With DFT (PBEsol), we obtain for the band of the symmetric C-H stretch of CH3 bonded to N (the higher in wavenumber of 2 such; 2 modes per cell) at the reacting site after the step SiMe2(NMe2)2 → SiMe2(NMe2)* + NMe2* on bare monoclinic HfO2(-111) (1.3 nm² cell) (remark: such values missed their lab check in r2SCAN+rVV10; the product may have lower forms) an ω_harm (intensity-weighted mean) of 2916 1/cm. With DD-PBE0 on HSE06 geometries, we obtain for Li on Al's site next to S on N's site in wurtzite AlN (P63mc) (charge +1, spin 1, about Cs symmetry, nucleus: N with 4 Al at 1.88 to 1.90 Å, 2.91 Å from the atom with the most spin, mean of 2 alike) a ¹⁴N Fermi contact hyperfine constant of 1.40 MHz, a ¹⁴N dipolar HFCC A_dip (A∥ = A_iso + 2A_dip) of 1.24 MHz, a ¹⁴N NQCC of 0.12 MHz and a spin density integrated over the atom's Voronoi cell of 0.041 electrons. With HSE06-D3(BJ)//r²SCAN+rVV10, we obtain for the etch step (*Si)2(*SiH)SiH + HCl(g) → (*Si)(*SiH)SiHCl + *SiH (HCl breaking the Si-Si back bond; doped with P; P in place of a subsurface Si, two bonds from the site) on Si(100)-(2×1), with one H on each dimer atom (1.18 nm² cell) (remark: a state is metallic, and so sensitive to the k-mesh; its electronic state is in doubt; its k-points omit Γ, so the gap may be too wide) a theoretical gap between the highest occupied and lowest unoccupied levels of the thin slab before reaction, including surface states of 0.00 eV. With r²SCAN+rVV10//rev-vdW-DF2, we obtain for the decomposition of SiH₂I₂* to SiHI₂* + H* over silicon-terminated TaSi₂(10-12) with preadsorbed iodine (6.5 atoms/nm²) (surface cell area 1.53 nm²) (remark: not checked against measurements; the surface itself rearranges; an adsorbed state may be short-lived; it may split as it lands; the layer rearranges into a higher form than its reference, and a lower one may exist; the search may have missed a lower arrangement of the layer) a reaction energy with each species adsorbed separately of 0.82 eV. With rev-vdW-DF2, we obtain for NH₂ on Si-terminated tetragonal WSi₂(112) at an initial Si adatom coverage of 14.5 × 10¹⁴ cm⁻² (surface cell area 1.24 nm²) (remark: the search may have missed a lower arrangement of the layer) a shortest N–Si bond length between adsorbate and surface of 1.73 Å and a nitrogen–hydrogen bond length in the adsorbate of 1.02 Å. With LAK on r²SCAN geometries, we obtain for an O atom (bonded to 2 In and 2 Zn; 3.26 Å from the defect) at interstitial H (charge +1; as a hydroxyl; nearest metals Zn at 2.5 Å, Zn at 2.5 Å, In at 2.7 Å, In at 2.7 Å and In at 2.7 Å) in a-In–Ga–Zn–O with cation ratio In:Ga:Zn = 1:1:2 (remark: such values missed their lab check; a learned potential made the glass; includes a lasting rearrangement of the glass) an electric quadrupole coupling constant C_Q of the O-17 nucleus of 2.37 MHz. With DFT (r2SCAN), we obtain for a Ga atom (bonded to 5 O at 1.86 to 2.02 Å) in amorphous In-Ga oxide (In:Ga = 1:2) (defect-free, quenched sample 3) (remark: such values missed their lab check; a learned potential made the glass) a NQCC C_Q for Ga-71 of 26.3 MHz and an electric field gradient asymmetry parameter of 0.78. Calculations on ordered Bi-for-P substitution (1 per 8 P sites) in InP (F-43m, No. 216) (In₈P₇Bi (F-43m), uncharged cell) with DFT (r2SCAN) (remark: good to about 1 Å³) yield a volume difference from the pure host crystal per bismuth atom of 22.3 Å³. Calculations on a Pt interstitial (Ptᵢ) in β-N₄Si₃ (P6₃/m, No. 176) (neutral charge state, defect density 1×10²⁰ cm⁻³) with HSE06 (partly with r²SCAN force constants) + T-matrix and Boltzmann transport (remark: the same calculation in r2SCAN missed its lab check; the change in the bonds probably reaches beyond the atoms calculated; this method makes the pure crystal's conductivity far too high) yield a mean phonon-defect scattering rate at 2 THz (force-constant perturbation only) of 0.095 ns⁻¹, a mean phonon-defect scattering rate at 3 THz (force-constant perturbation only) of 3.6 ns⁻¹, a mean phonon-defect scattering rate at 4 THz (force-constant perturbation only) of 5.1 ns⁻¹, a mean phonon-defect scattering rate at 6 THz (force-constant perturbation only) of 89 ns⁻¹, a mean phonon-defect scattering rate at 8 THz (force-constant perturbation only) of 92 ns⁻¹ and a mean phonon-defect scattering rate at 12 THz (force-constant perturbation only) of 98 ns⁻¹. Calculations on InGaZnO₄ (space group R3m) doped with 1.4×10²¹ cm⁻³ Ce on 11.1% of the In sites (periodically doped crystal, Ga and Zn segregated by layer, neutral dopants, cell held at the pristine r2SCAN size and shape, no spin-orbit interaction) with DFT (r2SCAN) (remark: not checked against measurements; dopant states pin the Fermi level, so the carrier count is an estimate) yield an εF − εc of 0.729 eV. With PBEsol on HSE06 geometries, we obtain for an O vacancy (charge +2; 2.2 Å into the amorphous InGaZnO4 from the interface; nearest its centre are Zn at 2.0 Å, Ga at 2.0 Å and O at 2.1 Å) in a stack of a-SiO₂ on a-InGaZnO₄ (remark: atoms' shifts narrowly missed their lab check; one small model of the interface; includes a wider rearrangement of the stack; an unsure alignment; the defect has rebonded away from its first site) a defect-induced initial-state O 1s CLS of a single atom at 3.4 Å from the centre of the defect of -0.09 eV, a defect-induced initial-state O 1s binding-energy shift for one atom 3.5 Å from the defect center (lower-valued of 2 site types at that distance) of -0.04 eV, a defect-induced O 1s core-level binding energy shift (initial-state approximation, single atom at 3.5 Å from the defect centre, higher-valued of 2 groups there) of 0.42 eV, a defect-induced initial-state In 3d CLS of a single atom at 3.6 Å from the centre of the defect of 0.05 eV and a defect-induced initial-state O 1s CLS of a single atom at 3.8 Å from the centre of the defect of -0.61 eV. Calculations on Te on As's site in Ga7AlAs8 (F-43m) (an ordered alloy, on the 16e site with 4 Ga neighbours at a mean 2.46 Å) with HSE06 + a hydrogenic model with r²SCAN's band mass (remark: spin-orbit coupling matters here, and is left out; this method missed its lab check) yield a transition level ε(+/0) measured from the VBM of 1.48 eV and a transition level ε(+/0) measured down from the CBM of 0.00 eV. With r²SCAN+rVV10, we obtain for (1,5-cyclooctadiene)(ethylcyclopentadienyl)iridium adsorbed on bare Ir(111) (molecular adsorption, coverage 0.63 nm⁻²) (remark: partly dissociated, with a bond stretched by over 18%) an adsorption-induced deformation energy of the surface of 0.36 eV, a ΔE_def of the adsorbate of 5.05 eV, an adsorbate-surface interaction energy E_int at the adsorbed geometry of -7.18 eV and a nonlocal dispersion contribution to the adsorption energy of -1.33 eV. With HSE06 ΔSCF on r²SCAN+rVV10 geometries, we obtain for a Cl atom (bonded to Ta; Cl-Ta 2.25 Å) of intact adsorbed TaCl5 on amorphous SiO₂ with 4.1 Si-CH₃ groups/nm² (coverage 0.69 × 10¹⁴ cm⁻²) (remark: not checked against measurements; one small patch, and a learned potential made the glass) a Cl 2p3/2 chemical shift referenced to gas-phase TaCl₅, mean of 5 Cl bonded to Ta of -1.07 eV. With DD-PBE0 on HSE06 geometries, we obtain for Tc on Zn's site in wurtzite ZnO (P63mc) (charge +3, spin 1, about C3v symmetry, nucleus: Zn with 4 O at 1.95 to 2.09 Å, 3.45 Å from the atom with the most spin, mean of 3 alike) (remark: the isotropic part lacks core polarization) an a_iso(⁶⁷Zn) of 3.02 MHz and a ⁶⁷Zn dipolar hyperfine coupling T (A∥ = a_iso + 2T) of 0.40 MHz. Calculations on interstitial In in amorphous TaC (atom relaxed after insertion at the largest voids, unweighted mean over sites) with PBEsol on r²SCAN geometries (remark: not checked against measurements; a learned potential made the glass; the glass settled further at some sites) yield a solution energy referenced to bulk In of 0.72 eV. With optB86b-vdW on r²SCAN geometries, we obtain for Au diffusing by the vacancy mechanism in CHf (Fm-3m, No. 225) (substituting for Hf, as a complex with a vacant Hf site) (remark: the same calculation in r2SCAN missed its lab check; an upper bound; a lower path may be missing) an activation energy for diffusion with a frozen-in vacancy concentration of 1.62 eV. With HSE06 on r²SCAN geometries, we obtain for an O atom (bonded to 3 In and 1 Ga; 3.99 Å from the defect) at interstitial H (charge -1; as a hydroxyl; nearest metals In at 2.6 Å, In at 2.8 Å, In at 2.8 Å, In at 2.8 Å and Ga at 2.8 Å) in a-InGaO (In:Ga = 2:1) (remark: such values missed their lab check; a learned potential made the glass; metals trap two of the electrons, and in HSE06 such forms are almost never as stable as charge +1; includes a lasting rearrangement of the glass) an electric quadrupole coupling constant C_Q of the O-17 nucleus of 3.80 MHz. Calculations on an O vacancy near the interface between amorphous Al₂O₃ and monolayer MoS₂, Al₂O₃ on top (5.3 Å from interface 2 on the amorphous Al₂O₃ side, site bound to 3 Al, Fermi energy at the valence band edge of the MoS₂ monolayer, chemical potential from molecular O₂) with HSE06+D3(BJ) (remark: one site in one model; a nearby site is lower; a lower state of another sort isn't counted; not converged with the cell's size; a lower structure may be missing; not checked against measurements) yield a ΔEf, charge state +2 of 1.11 eV. Calculations on a Pca2_1 ZrO₂ (001) slab in vacuum (6 cation layers) (polar c axis, 1 × 2 in-plane cell, 2 OH⁻/H⁺ pairs (OH⁻ added to the positive face, H⁺ to the negative face), 1 substitutional Y_Zr and 1 interstitial H per 53 Å² cell, dopants at the negative face in its outermost cation layer) with LDA on r²SCAN+rVV10 geometries (remark: not checked against measurements; sensitive to the arrangement of H) yield a change in the vacuum level difference across the slab relative to the undoped slab (positively polarised face minus negatively polarised face) of 0.00 eV. Calculations on Ta substituting for Ga (TaGa) in luzonite-type Ga₀.₇₅Al₀.₂₅As (ordered alloy) with DD-RSH-CAM yield a lowest stable net charge of 0.00 e. With LAK on r²SCAN geometries, we obtain for a Zn atom (bonded to 4 O and 1 H; to 4 O without the defect; 1.87 Å from the defect) at interstitial H (charge -1; as H on metal; nearest metals Zn at 1.6 Å, Zn at 1.9 Å, Zn at 2.1 Å, Zn at 3.0 Å and Zn at 3.1 Å) in a-InZnO (In:Zn = 1:5) (remark: such values missed their lab check; a learned potential made the glass; usually not the lowest form at this charge; the sign means little, as η is near 1) a ⁶⁷Zn quadrupolar coupling constant C_Q of 15.9 MHz. Calculations on an In atom (bonded to 6 O at 2.12 to 2.28 Å) in amorphous In-Ga-Zn oxide (In:Ga:Zn = 1:2:1) (defect-free, quenched sample 7) with HSE06 on r²SCAN geometries (remark: such values missed their lab check, which had only other elements; a learned potential made the glass) yield an indium-115 quadrupolar coupling C_Q of 146 MHz. Calculations on Pca2_1 ZrO₂:(La,Sc) with 6.25% La and 6.25% Sc on the cation sublattice and 3.12% charge-compensating V_O on the O sublattice (zero external stress, single Zr₂₈La₂Sc₂O₆₂ SQS cell, concerted ferroelectric switching by O migration across the cation layers via Pbcm) with DFT (r2SCAN) (remark: the same calculation in r2SCAN+rVV10 missed its lab check; a more distorted form of the stress-free polar phase is lower; real films switch at far lower fields) yield an Ec,int from the path's maximum slope, forward direction of 16.1 MV/cm and a homogeneous-switching coercive field from the path's steepest slope, backward of 20.0 MV/cm. Calculations on the protonolysis reaction W(CH₃)₅Cl(g) + HCl(g) → W(CH₃)₄Cl₂(g) + CH₄(g) with ωB97X-D3(BJ) yield a length of the first reactant's tungsten–carbon bond undergoing reaction of 2.12 Å, a Mayer bond order (MBO) of the reactive W–C bond in the first reactant of 1.10, a Hirshfeld atomic charge on tungsten in reactant 1 of 0.63 e, a length of the hydrogen–chlorine bond that reacts in the second reactant of 1.28 Å and a H–Cl Mayer bond order in the second reactant (reacting bond) of 0.99. With hybrid DFT (HSE06), we obtain for an N dangling bond (backed by two Ga and one Al) with Se in place of the N near the interface of Al2O3 on Al0.25Ga0.75N(0001) (in the Al₀.₂₅Ga₀.₇₅N, 1.3 Å away from interface 2 with Al₂O₃, nitrogen face (000-1)) (remark: one site in one model) a M_tot (spin) for charge state 0 of 0.00 μ_B, a shortest bond distance from the Se atom, to a neighbouring Al, charge state 0 of 2.343 Å and a net atomic charge on the Se atom from IAO population analysis, charge state 0 of -0.10 e. Calculations on the F-43m AlAs host with silicon incorporated at 3.12% of the arsenic lattice positions (6.8×10²⁰ cm⁻³) (neutral dopants arranged periodically, fixed undoped r2SCAN cell, without spin-orbit interaction) with HSE06 on r²SCAN geometries (remark: this method missed its lab check) yield a free-hole optical mass m_opt of 0.528 m_0 and a bare free-carrier plasmon energy of 1.34 eV. With rev-vdW-DF2, we obtain for O elimination from cyclo[C(CH₂CH₃)CH(O)CHCHCH]* to give (EtCp)* + O* on Rh(100) (remark: this method missed its lab check) a transition-state energy relative to the adsorbed reactant of 0.68 eV. With hybrid DFT (HSE06), we obtain for Ca substituting for Al (CaAl) in alpha-AlF₃ (remark: not checked against measurements) a FWHM at 300 K of the luminescence from electron capture by a centre of charge 0 of 1.09 eV. With ωB97M-V//r²SCAN+rVV10, we obtain for the reaction In(tfac)3* → In vacancy + In(tfac)3(g) (tfac = trifluoroacetylacetonate) at a top In atom (originally bonded to 3 O and 3 F) on fluorinated In₂O₃(111) surface of the bixbyite phase at a F coverage of 3.4 nm⁻² (1.78 nm² surface cell) (remark: not checked against measurements; a state may be metastable) a desorption energy of the etching product of 3.27 eV. Calculations on N on O's site near the interface of amorphous Al2O3 on amorphous In3GaZn2O8 (0.1 Å into the amorphous In3GaZn2O8 from interface 1) with TASK (remark: one site in one model; a metastable level in HSE06; the glass itself may hold the carrier; the same calculation in HSE06 missed its lab check) yield a (+1/0) charge transition level above the a-In₃GaZn₂O₈ VBM of 0.40 eV and a (0/-1) charge transition level above the a-In₃GaZn₂O₈ VBM of 0.70 eV. With HSE06 ΔSCF on r²SCAN+rVV10 geometries, we obtain for a C atom (bonded to O and 2 C, and to O of the surface) of intact adsorbed acetylacetone (enol) on clean hexagonal La₂O₃(0001) (coverage 0.83 × 10¹⁴ cm⁻²) (remark: not checked against measurements; at best metastable, as a reacted form is lower; a little less sure, as it converged slowly) a C 1s binding energy shift vs. gas-phase acetylacetone (reference C bonded to O and 2 C, bond lengths to non-H atoms 1.31, 1.38 and 1.49 Å) of -0.57 eV.